r²SCAN+rVV10 gives a C₁₂H₁₂BIN₈Pb(1-11) slab (P-1, no. 2) (top layer H (out of BC₃NH₃), then C (out of C₂N₂H), H (out of NH), CH, H (out of PbCH₂), a half-occupied layer of N, PbCH (out of PbCH₂), C, C, N (out of NH), CN₂H (out of C₂N₂H), NH, C₂H, BC₃NH₂ (out of BC₃NH₃) and CN₂H₂I) an empty surface states below conduction bottom of 0.43 eV and a tensile surface stress averaged over directions of 0.0 N/m.
r²SCAN with HSE06 band edges predicts that a Li vacancy (V_Li) in ordered LiTa₀.₂₅Nb₀.₇₅O₃ (R3, no. 146) (at (0, 0, 0.25) on Wyckoff site 3a, growth optimized to form this defect) has a formation energy with Fermi level at valence band top (charge +2) of 0.24 eV and a formation energy with Fermi level at valence band top (charge -1) of 3.14 eV.
r²SCAN+U gives a cobalt(II) fluoride(100) slab (P4₂/mnm, no. 136) (top layer F, then Co, from the bulk band edges) an ionization potential of 7.69 eV.
HSE06 hybrid DFT predicts that Pb2CdO2IBr (Cm) has a calculated layer band gap of 3.52 eV.